Calculated properties

RPBE//r2SCAN+rVV10 gives the reaction PH3(g) → PH2* + H* (dissociative adsorption; PH2 goes to the Ga atom and H to the As atom) at two bonded surface atoms (bare Ga and bare As) on clean In0.5Ga0.5As(110) (1.46 nm² cell) (remark: not checked against measurements; one random arrangement of the alloy) a binding energy before reaction (negative if bound) of -0.14 eV and a reaction energy relative to the separated reactants of 0.08 eV. r2SCAN+rVV10 predicts that the ligand transfer Cl* + Hacac → acac* + HCl, which hands acac to a top Cu atom (originally bonded to 3 Cl) on CuCl (110) surface (periodic surface cell, 1.60 nm² in area) (remark: not checked against measurements; the whole slab distorted, so it may not be the real surface) has an initial-state adsorption energy E_ads (negative values indicate binding) of -0.91 eV, an energy change from the separated reactants to the products as adsorbed, desorption not included of 0.60 eV and an overall reaction energy for the lowest-energy surface structure found, separated reactants to separated products of 0.63 eV. rev-vdW-DF2//r2SCAN+rVV10 gives the etch step (*N)2(*NH)SiF + NH3(g) → (*N)2SiF(NH2)···*NH2 (NH3 adding across the Si-N back bond (to *NH)) on NH2/NH-terminated β-Si3N4(0001) (6.0 NH2/nm², 6.0 NH/nm²) (simulation box with 1.50 nm² in-plane area) (remark: not checked against measurements) a binding energy of the reactant to the surface (negative if bound) of -0.31 eV and a reaction energy from separated reactants to product of 1.30 eV. rev-vdW-DF2//r2SCAN+rVV10 predicts that the reaction Ga(CH3)3(g) → Ga(CH3)2* + CH3* (dissociative adsorption; Ga(CH3)2 goes to the N atom and CH3 to the Ga atom) at two bonded surface atoms (bare Ga and bare N) on GaN(10-10) clean surface (slab model with a 1.32 nm² lateral cell) (remark: not checked against measurements) has a binding energy before reaction (negative if bound) of -1.35 eV and a reaction energy relative to the separated reactants of -2.28 eV. HSE06-D3(BJ)//r2SCAN+rVV10 with a ωB97M-V cluster correction predicts that the reaction GeH4(g) + Cl* → H* + GeH3Cl(g) (exchange with a surface group; the two bonds swap partners) at a surface Ge atom on Ge(111)-Cl surface (slab model with a 1.25 nm² lateral cell) (remark: not checked against measurements) has a binding energy before reaction (negative if bound) of -0.18 eV, an energy of the separated products relative to the separated reactants of 0.01 eV, an E_rxn with the gaseous product still adsorbed, relative to the separated reactants of -0.31 eV and a desorption energy of the gaseous product of 0.31 eV. RPBE//r2SCAN+rVV10 gives the reaction O-H* + Sn(NMe2)4 → O-Sn(NMe2)3* + HNMe2 (first ligand exchange) on hydroxylated rutile SnO2(110) with 4.7 terminal and 4.7 bridging OH groups per nm² (slab model with a 1.29 nm² lateral cell) (remark: not checked against measurements; sensitive to the slab's thickness) a binding energy before reaction (negative if bound) of 0.76 eV. RPBE//r2SCAN+rVV10 predicts that the etch step *W + *OH + HCl(g) → *W-Cl + H2O(g) (HCl turning OH into H2O; once the site has reacted with 1 HCl) on W(110), with half a layer of O in threefold hollows (2×1) (1.13 nm² cell) (remark: not checked against measurements) has an initial-state adsorption energy E_ads (negative values indicate binding) of -0.08 eV, a ΔE (separated reactants → separated products) of -0.26 eV, an E_rxn at the best site found, isolated reactants to isolated products of -0.44 eV and an energy change from the separated reactants to the products as adsorbed, desorption not included of -0.30 eV. r2SCAN+rVV10 gives the etch step (*Ge)(*Si)(*SiCl)GeCl + Cl2(g) → (*Si)(*SiCl)GeCl2 + *GeCl (Cl2 breaking the Ge-Ge back bond) on Si0.5Ge0.5(100)-(2×1), with one Cl on each dimer atom (at the Ge that starts bonded to Cl at 2.16, Si at 2.40, Si at 2.47 and Ge at 2.44 Å, whose 2.44 Å bond breaks, 1.22 nm² cell) (remark: not checked against measurements; one random arrangement of the alloy) a binding energy of the reactant to the surface (negative if bound) of -0.20 eV and a reaction energy from separated reactants to product of -1.37 eV. HSE06-D3(BJ)//r2SCAN+rVV10 gives the reaction SiH4(g) → SiH3* + H* (dissociative adsorption; SiH3 goes to the P atom and H to the In atom) at the two atoms of one dimer (bare In and bare P) on clean InP(001)-(2×4) with surface heterodimers (slab model with a 2.77 nm² lateral cell) (remark: not checked against measurements) a binding energy before reaction (negative if bound) of -0.26 eV and a reaction energy relative to the separated reactants of -0.86 eV. r2SCAN+rVV10 predicts that the reaction O-Hf(C5H5)(NMe2)2* + NH3 → O-Hf(NH2)(NMe2)2* + CpH (co-reactant's ligand exchange; following O-H* + HfCp(NMe2)3 → O-Hf(C5H5)(NMe2)2* + HNMe2; the grafted Hf is bonded to one O of the surface) on α-cristobalite SiO2(101) with 4.9 single silanols per nm² (1.63 nm² cell) (remark: not checked against measurements) has a binding energy before reaction (negative if bound) of -0.74 eV, an energy of the separated products relative to the separated reactants of 0.97 eV, an energy of the separated products relative to the separated reactants, at the best site found of 0.78 eV, an E_rxn with the gaseous product still adsorbed, relative to the separated reactants of 0.45 eV and a desorption energy of the gaseous product of 0.53 eV. rev-vdW-DF2//r2SCAN+rVV10 predicts that the etch step (*Si)3Si• + HCl(g) → (*Si)3SiCl + H(g) (the dangling bond taking Cl from HCl) on Si(111) capped by a monolayer of F, one on each topmost Si (periodic surface cell, 1.15 nm² in area) (remark: not checked against measurements) has an initial-state adsorption energy E_ads (negative values indicate binding) of -0.24 eV, a ΔE (separated reactants → separated products) of 0.49 eV, an energy change from the separated reactants to the products as adsorbed, desorption not included of 0.46 eV and a product desorption energy of 0.03 eV. RPBE//r2SCAN+rVV10 predicts that the reaction Cl(g) + H* → HCl(g) (abstraction by a radical) at a surface Si atom at a step's edge on H-covered Si(001)-2×1 with unrebonded SB steps (4.73 nm² cell) (remark: not checked against measurements; an electron probably moves on adsorption; other bonds change too; the surface has already gained unpaired spins) has a binding energy before reaction (negative if bound) of -1.48 eV. rev-vdW-DF2//r2SCAN+rVV10 gives the ligand transfer F* + TiCl4 → Cl* + TiFCl3, which hands Cl to a top Zn atom (originally bonded to 5 F) on ZnF2 (110) surface (periodic surface cell, 1.65 nm² in area) (remark: not checked against measurements) an initial-state adsorption energy E_ads (negative values indicate binding) of -1.15 eV, a ΔE (separated reactants → separated products) of -0.41 eV, an energy change from the separated reactants to the products as adsorbed, desorption not included of -0.44 eV and a product desorption energy of 0.03 eV. rev-vdW-DF2//r2SCAN+rVV10 gives the ligand transfer F* + HCl → Cl* + HF, which hands Cl to a top Ga atom (originally bonded to 3 F and 2 O) on β-Ga2O3(010) slab with a fluorinated surface holding 11.6 F per nm² (periodic surface cell, 1.37 nm² in area) (remark: not checked against measurements; the surface is metastable, as it has a lower form) an initial-state adsorption energy E_ads (negative values indicate binding) of -0.59 eV, a ΔE (separated reactants → separated products) of -0.38 eV, an energy change from the separated reactants to the products as adsorbed, desorption not included of -1.31 eV and a product desorption energy of 0.92 eV. rev-vdW-DF2//r2SCAN+rVV10 predicts that the ligand transfer Cl* + Zn(C2H5)2 → C2H5* + ZnCl(C2H5), which hands C2H5 to a top Cu atom (originally bonded to 4 Cl) on CuCl2(001) (1.67 nm² cell) (remark: not checked against measurements; a lower magnetic state may exist; its electronic state is in doubt) has an initial-state adsorption energy E_ads (negative values indicate binding) of -1.16 eV, an energy change from the separated reactants to the products as adsorbed, desorption not included of -1.14 eV and an overall reaction energy for the lowest-energy surface structure found, separated reactants to separated products of -0.89 eV. r2SCAN+rVV10 predicts that the reaction Mg(C5H5)2(g) + H* → MgC5H5* + C5H6(g) (exchange with a surface group; the molecule's C atom bonds to the surface group's H atom, and the rest of the molecule stays on the surface) at a surface N atom on H-covered (000-1) surface of AlN (75% H coverage of the top-layer atoms, lateral cell area 1.00 nm²) (remark: not checked against measurements) has a binding energy before reaction (negative if bound) of -0.74 eV, an energy of the separated products relative to the separated reactants of 0.02 eV and an E_rxn with the gaseous product still adsorbed, relative to the separated reactants of 0.42 eV.